crystal & case & functional & remark & result \\
\hline
Al(CH$_{3}$CH(CH$_{2}$)CH$_{3}$)2* + CuI* → Al(CH$_{3}$CH(CH$_{2}$)CH$_{3}$)2I* + Cu* on the Al-terminated θ-CuAl$_{2}$(001) surface & - & optB88-vdW//rev-vdW-DF2 & the same calculation in rev-vdW-DF2 missed its lab check; the barrier may be too low, as DFT didn't follow the whole path & activation barrier from the separately adsorbed reactants 0.92 eV \\
the reaction Ru(CH2CHCHCH2)(CO)3(g) + 3 CH3OH(g) → Ru(s) + CH2CHCHCH2(g) + 6 HCHO(g) & - & CCSD(T) with measured sublimation enthalpies & - & reaction enthalpy at 298 K 4.72 eV \\
gaseous GaH2(OSiMe3) & name: dihydrido(trimethylsiloxo)gallium & ωB97M-V//ωB97X-D3(BJ) & not checked against measurements & vertical ionization energy 9.91 eV; adiabatic ionization energy 8.92 eV; adiabatic electron affinity 0.41 eV; anion vertical detachment energy 1.44 eV \\
gaseous BBr3 & 10 Pa in 100 Pa of N2 & unimolecular rate theory on ωB97M(2)//PBE0-D3(BJ) & the same calculation in ωB97M-V missed its lab check on main-group rates & log10 of an upper bound on the total one-step unimolecular decomposition rate in s⁻¹ (100 °C) -44.0; log10 of an upper bound on the total one-step unimolecular decomposition rate in s⁻¹ (200 °C) -32.0; log10 of an upper bound on the total one-step unimolecular decomposition rate in s⁻¹ (300 °C) -24.3; log10 of an upper bound on the total one-step unimolecular decomposition rate in s⁻¹ (400 °C) -18.9 \\
gallium arsenide (GaAs) & H$_{i}$, charge 0, spin 1/2, about C3v symmetry, nucleus: As with 4 Ga at 2.43 to 2.45 Å, 4.58 Å from the atom with the most spin, mean of 3 alike & r2SCAN on HSE06 geometries & this charge is never the stable one & quadrupole coupling eQVzz/h of ⁷⁵As -13.4 MHz; net spin on the atom (in its Voronoi cell) 0.030 electrons \\
the gas-phase reaction CH3NNH → CH3NN + H & - & r2SCAN+rVV10//PBE0-D3(BJ) & not checked against measurements & reaction enthalpy at 298 K 256.1 kJ/mol \\
adsorbed SiH$_{3}$ on the Co/Si-terminated (100) surface of CoSi & 1.17 nm² cell & rev-vdW-DF2 & not checked against measurements & mean formation energy per adsorbate (0.9 per nm², against SiH4(g) and H2(g)) -1.21 eV; mean formation energy per adsorbate (1.7 per nm², against SiH4(g) and H2(g)) -1.25 eV; mean formation energy per adsorbate (3.4 per nm², against SiH4(g) and H2(g)) -1.26 eV; mean formation energy per adsorbate (4.3 per nm², against SiH4(g) and H2(g)) -1.24 eV; mean formation energy per adsorbate (5.1 per nm², against SiH4(g) and H2(g)) -1.22 eV; mean formation energy per adsorbate (6.0 per nm², against SiH4(g) and H2(g)) -1.01 eV \\
amorphous HfO$_{2}$ with 6.7 OH/nm² & (cyclopentadienyl)tris(dimethylamido)hafnium adsorbed on a full inhibitor layer of butylphosphonic acid (bound by BuPO3H2 + OH* → PC4H10O3* + H2O; 3.3 per nm²), less one molecule per cell,, 1.19 nm² cell & transition-state theory on optB88-vdW//r2SCAN+rVV10 & not checked against measurements; one patch of a glass that a learned potential made; with estimated vibrations & Arrhenius activation energy of molecular desorption (250 °C) 1.38 eV; log10 of the rate constant of molecular desorption in s⁻¹ (150 °C) 2.6; log10 of the rate constant of molecular desorption in s⁻¹ (250 °C) 5.8; log10 of the rate constant of molecular desorption in s⁻¹ (350 °C) 7.9 \\